Simulation summary

We ran r²SCAN molecular dynamics on the recoil ejection of Hf from the surface of rearranged form of bare monoclinic HfO2(001) (Hf atom 0.92 Å below the topmost atom, with 5 Hf-O bonds to the surface, 15.09 eV recoil along the outward surface normal, 1.06 nm² cell, 0 K, single trajectory) (remark: may be off, as the trajectory didn't conserve energy well) and found that its local magnetic moment in the atomic spheres of the Hf at 14.41 fs is 0.00 Bohr magnetons, its local magnetic moment in the atomic spheres of the Hf at 26.91 fs is 0.00 Bohr magnetons, its local magnetic moment in the atomic spheres of the Hf at 43.64 fs is 0.00 Bohr magnetons, its local magnetic moment in the atomic spheres of the Hf at 61.62 fs is 0.00 Bohr magnetons, its local magnetic moment in the atomic spheres of the Hf at 79.62 fs is 0.00 Bohr magnetons and its local magnetic moment in the atomic spheres of the Hf at 104.89 fs is 0.00 Bohr magnetons.